Computed values

WTc₂O₇(114) slab (#119) | DFT-r2SCAN | surface energy σ: 0.81 J m-2
MnBe₄Al (#186) | DFT-r2SCAN | D_calc: 3.42 g/cc | decomposition energy ΔE_d (compound minus competing phases): -18 meV per atom | DOS at the Fermi level: 0.35 per eV per atom
Ni₂Pd₃ (#164) | r2SCAN+Gutzwiller | m*/m_band (Gutzwiller approximation): 1.38 | Gutzwiller linear specific-heat coefficient γ per f.u.: 36.6 mJ/(mol K²) | single-component local moment m_rms of the most magnetic site within the Gutzwiller approximation (GA): 1.24 μB
SrMnWO6 (P21/c) | r2SCAN+U | enthalpy of formation: -2.44 eV atom⁻¹
MnCu2 (Pmma) | DFT-r2SCAN | enthalpy of formation: -0.02 eV atom⁻¹
AgFeO(SeO₃) (#19) | r2SCAN+U+rVV10 | D_calc: 5.64 g/cc | decomposition energy ΔE_d (compound minus competing phases): 73 meV per atom
ScNi₄P₂ (#166) | DFT-r2SCAN | volume per atom: 12.4 A^3/atom
Ni₄Pd₃Cu (#99) | DFT-r2SCAN | D_calc: 10.31 g/cc | decomposition energy ΔE_d (compound minus competing phases): 49 meV per atom | cohesive energy E_c: 4.34 eV atom⁻¹ | DOS at the Fermi level: 0.87 per eV per atom
BaZrO₂ (#28) | DFT-r2SCAN | volume per atom: 19.4 A^3/atom
SbAs (#10) | r2SCAN+rVV10 | magnetic moment per atom: 0.00 μB per atom
Ni₇Fe₁₀O₂₄ (#12) | DFT-r2SCAN | shear modulus μ: 60 GPa | tensile modulus: 162 GPa
Ta₆Co₇ (#166) | DFT-r2SCAN | shear modulus μ: 103 GPa | tensile modulus: 265 GPa
In₂SnO₂ (#139) | r2SCAN+rVV10 | enthalpy of formation: -0.94 eV atom⁻¹
Rh₃V₂O₁₀ (#136) | DFT-r2SCAN | enthalpy of formation: -1.64 eV atom⁻¹
Cu5InSe4 (P-4) | r2SCAN+rVV10 | volume per atom: 18.3 A^3/atom
MnFe₂O₄ (#156) | r2SCAN+U | D_calc: 4.68 g/cc | decomposition energy ΔE_d (compound minus competing phases): 101 meV per atom; vs measured: MnFe2O4 (jacobsite, spinel, Fd-3m): density 4.99 g/cm³ (298 K, X-ray diffraction)
RuXeF₇ (#14) | r2SCAN+rVV10 | volume per atom: 16.3 A^3/atom
Ta3Mo3C (P4/nmm) | DFT-r2SCAN | volume per atom: 15.2 A^3/atom
Cd5Fe18O32 (R3m) | r2SCAN+U | maximum local magnetic moment: 4.00 μB | magnetization: 1.09 T | energy gain of the FM state over the most stable alternative spin configuration: -97 meV per magnetic atom
rock-salt ThN (Fm-3m) | DFT (LDA) | shear modulus μ: 93 GPa | tensile modulus: 241 GPa
CuCoO(AsO₄) (#2) | r2SCAN+U+rVV10 | magnetic moment per atom: 0.25 μB per atom
CuAuGeSe3 (Pna21) | r2SCAN+rVV10 | D_calc: 6.96 g/cc | decomposition energy ΔE_d (compound minus competing phases): 93 meV per atom | cohesive energy E_c: 3.50 eV atom⁻¹
Ba2Y2S5 (P21/m) | DFT-HSE06 | enthalpy of formation: -2.33 eV atom⁻¹
LaTaTcO6 (C2/m) | DFT-r2SCAN | maximum local magnetic moment: 1.60 μB | magnetization: 0.00 T | energy gain of the FM state over the most stable alternative spin configuration: -61 meV per magnetic atom
CaVSi2O6 (C2/c) | r2SCAN+U | B_0: 117 GPa
CuZnMnGaO4 (I-4) | HSEsol | enthalpy of formation: -1.56 eV atom⁻¹
CoRuS₄ (#14) | DFT-r2SCAN | D_calc: 5.47 g/cc | decomposition energy ΔE_d (compound minus competing phases): 15 meV per atom | cohesive energy E_c: 4.37 eV atom⁻¹ | DOS at the Fermi level: 0.18 per eV per atom
Zn7Mo6O24 (P-1) | r2SCAN+U | magnetic moment per atom: 0.00 μB per atom
NiPd₄Hg₃ (#123) | DFT-r2SCAN | volume per atom: 16.4 A^3/atom
ScTiPt2 (Cmcm) | DFT-r2SCAN | D_calc: 11.63 g/cc | decomposition energy ΔE_d (compound minus competing phases): 25 meV per atom | cohesive energy E_c: 6.16 eV atom⁻¹ | DOS at the Fermi level: 0.75 per eV per atom
Ca₄As₂Te (#122) | DFT-r2SCAN | B_0: 45 GPa
4H-Ge(101̄3) slab (#194) | DFT-r2SCAN | surface energy σ: 1.17 J m-2; vs measured: Ge (Fd-3m): surface energy 1.06 J/m² ({111} implied)